Simulation summary

## HfSi₂Zr, (010)-oriented film, thickness t ≈ 11 Å (ordered-cell indices), Nb substitution at the outermost Zr sites
DFT-r2SCAN results
N(E) within ~0.2 eV of E_F: 0.615 states/eV per atom

## rhombohedral SSe₃Sn₂ (R3̄m, no. 166)
DFT (LDA) results
remark: doubtful: it includes the strain energy of another functional's geometry
excess enthalpy over a mechanical mixture of Fd3̄m SnS₂ and Fd3̄m SnSe₂: 1.797 meV per atom

## Y6ScGaN8 (C2/m), neutral Sc-on-Y antisite (site 1 of 3), 32-atom cell
DFT-r2SCAN results
calculated widest DOS gap near the Fermi level E_F: 0.816 eV
calculated highest occupied to lowest unoccupied eigenvalue gap: 0.816 eV

## hexagonal Na3Sb (P63/mmc), (0001) surface, 9.5 Å film
DFT-r2SCAN results
electron affinity (EA): 1.84 eV
measured: Na3Sb (hexagonal, P63/mmc): electron affinity 2.5 eV (n-type photocathode)

## monoclinic GeMn₂Si (P2₁, no. 4), (100) facet, 4.6 Å thin film
DFT-r2SCAN results
work function φ: 4.33 eV

## rhombohedral Cd₂SSe (R3̄m, no. 166), (112̄0) facet, 6.0 Å thin film
DFT-PBE results
remark: doubtful
N(E) within ~0.2 eV of E_F: 0.368 states/eV per atom

## trigonal Ge₅Si₆Sn (P3m1, no. 156), V(Si) (q = 0) (site 4 of 6), 36-atom simulation cell, with respect to the elemental phases
DFT-PBE results
remark: doubtful
ΔE_f: 2.60 eV

## B2 PtAl (Pm-3m), (110) surface, 6.6 Å film
DFT-PBE results
E_surf: 0.99 J m-2